First-principles data

Within transition-state theory on rev-vdW-DF2//r²SCAN+rVV10 (no better than guessing on published processes), the initial uptake of tetrakis(ethylmethylamido)hafnium with no inhibitor on bare Cu(111) versus dried amorphous SiO2, with strained, exposed Si and 1.4 free OH per nm² (precursor gas at 10 Pa) (remark: this method missed its lab check on sticking probabilities; first steps on ideal surfaces, not a film's selectivity; one patch of a glass that a learned potential made; the slab has a lower form; this approach missed its lab check on selectivity; uptake on Cu(111) may be too high; uptake on dried SiO2 may be too high) is found to have a log10 of the uptake rate on Cu(111) over that on dried SiO2 (150 °C) of 0.0, a log10 of the uptake rate on Cu(111) over that on dried SiO2 (250 °C) of -0.4 and a log10 of the uptake rate on Cu(111) over that on dried SiO2 (350 °C) of -1.5.